Simulation summary

| Crystal | System | Functional | Remark | Effective coordination of P atoms | Mean bond length at P sites [Å] | Effective coordination of O atoms | Mean bond length at O sites [Å] |
|---|---|---|---|---|---|---|---|
| (Sc, P)-codoped t-Hf0.5Zr0.5O2 (P42/nmc) with dopants on 6.25% and 6.25% of cation sites, respectively | stress-free, Hf14Zr14Sc2P2O64 SQS supercell, one configuration | r²SCAN+rVV10 | the tetragonal cell is distorted, and is tetragonal only on average | 4.0 | 1.560 | 3.0 | 2.056 |